When Al3In [Pm-3m] is calculated with TPSS, the volume per atom is 18.6 Å^3/atom.
We ran PBE on BaNbSbO6 [No. 149] and found that its transverse sound velocity vt of the polycrystalline aggregate is 2.596 km s⁻¹ and its Debye temperature ΘD from the average sound velocity is 341.8 K.